monoclinic Ca₃LaRh₄Sn₈ (space group Cm, no. 8) by r²SCAN → avg. distance from Ca to its 13 NNs 3.371 angstrom, avg. distance from La to its 13 NNs 3.388 angstrom